Computed values

When the (100) surface of tetragonal WTiO4 (tungsten titanium oxide) (I-4m2, no. 119) (slab thickness = 5.9 Å) is calculated with r²SCAN, the E_vac − EF is 4.52 eV.